DFT results

| Crystal | Case | Functional | Remark | Vacuum level (VL) shift due to the adsorbate, referenced to the adsorbate-free surface [eV] |
|---|---|---|---|---|
| amorphous SiO$_2$ after drying, with 1.4 free OH/nm² and exposed, strained Si centers | intact adsorbed SiMe3(OMe), coverage = 0.69/nm2 | r2SCAN on r2SCAN+rVV10 geometries | one small patch, and a learned potential made the glass; the surface is metastable, as it has a lower form | -1.22 |